Calculated properties

DFT (r2SCAN) predicts that Si2O3Cl2 in R-3 (temperature: 300, carriers: electrons, doping: 19) has a second-best-axis μ_n at room temperature computed with AMSET of 89 cm² V⁻¹ s⁻¹, a ratio of POP to total scattering rate for electrons in the pristine crystal at room temperature of 98 %, a polar optical phonon scattering rate of electrons in the pure crystal at room temperature of 34.0 per ps, an electron drift mobility μ computed using AMSET at a carrier density of 10¹⁹ cm⁻³ and 300 K of 35 cm² V⁻¹ s⁻¹, an electrical conductivity σ calculated with AMSET for 10¹⁹ cm⁻³ electron doping at room temperature of 56 S/cm and a (S²σ)_max along the best-performing axis (n-type, T = 300 K, AMSET) of 3.0 μW/(cm K²).
r2SCAN+U gives Y2Ni2O7 in Fd-3m (temperature: 300, carriers: electrons, doping: 19) a second-best-axis μ_n at room temperature computed with AMSET of 52 cm² V⁻¹ s⁻¹, a ratio of POP to total scattering rate for electrons in the pristine crystal at room temperature of 99 %, a polar optical phonon scattering rate of electrons in the pure crystal at room temperature of 32.1 per ps, an electron drift mobility μ computed using AMSET at a carrier density of 10¹⁹ cm⁻³ and 300 K of 48 cm² V⁻¹ s⁻¹, an electrical conductivity σ calculated with AMSET for 10¹⁹ cm⁻³ electron doping at room temperature of 78 S/cm and a (S²σ)_max along the best-performing axis (n-type, T = 300 K, AMSET) of 32.3 μW/(cm K²).